DFT results

(010) monoclinic K₂S₂O₅ surface (P2₁/m, monoclinic), 6.1 Å thin film / HSE / electron affinity: 1.6 eV
trigonal palladium vanadium sulfide Pd₃V₂S₈ (P-3m1, trigonal), nanosheet, 2 layers thick / rVV10 / electron affinity: 5.4 eV
Cs2RbScF6, (110) film, about 13 Å thick (on the ordered crystal's own axes), with H for the outermost F / LDA / electron affinity: 1.7 eV
ScAgP₂Se₆, Te-on-Se substitution (TeSe) in a sheet, site fraction 1/18 / LDA / electron affinity: 4.3 eV
MgV₂O₂F₈, nanosheet / r2SCAN+D3(BJ)-ATM / electron affinity: 6.4 eV
(100) tetragonal PbB₂Se₄ surface (I422, tetragonal), 3.7 Å thin film / LDA / electron affinity: 4.7 eV
(100) tetragonal scandium zirconium tantalum oxide ScZrTaO₆ surface (P4₂nm, tetragonal), 4.8 Å thin film / HSE / electron affinity: 3.3 eV
CuGePS (R3m), (11-20) surface, 3.7 Å film / r²SCAN / electron affinity: 4.2 eV
Bi5SbS3Te6, Se substituting for Te (site 2 of 6) in a sheet, 1 in 12 / WC (remark: doubtful) / electron affinity: 4.5 eV
(010) monoclinic potassium manganese fluoride KMnF₄ surface (P2₁/c, monoclinic), 7.7 Å thin film / BEEF-vdW / electron affinity: 4.1 eV
(001) monoclinic barium lanthanum tin oxide BaLa₂SnO₆ surface (P2₁/c, monoclinic), 4.4 Å thin film / HISS / electron affinity: 1.0 eV
(11-20) rhombohedral potassium sodium mercury arsenide K₂Na₂HgAs₂ surface (R-3m, rhombohedral), 10.6 Å thin film / r²SCAN / electron affinity: 2.3 eV
(11-20) trigonal Pb₂SnSTe₂ surface (P3m1, trigonal), 6.6 Å thin film / MS1 / electron affinity: 3.9 eV
ZrS2I2 (P-1), sheet, 3 layers / LDA / electron affinity: 4.8 eV
GaTaO4 (I41md), (110) surface, 11.6 Å film / GGA-PBEsol / electron affinity: 5.3 eV
InGa3N3As (Cm), (010) surface, 3.5 Å film / GGA-PBEsol / electron affinity: 3.5 eV